PuSi in F-43m was studied in DFT-PBEsol (remark: not the ground state; without LO-TO splitting), where its highest zone-center phonon frequency equals 240 cm⁻¹.
Ga₂Al₃AsSb₄ in Cm, no. 8 was studied in PET-OMat-S (machine-learned potential) (remark: without LO-TO splitting), where its highest zone-center phonon frequency equals 329 cm⁻¹.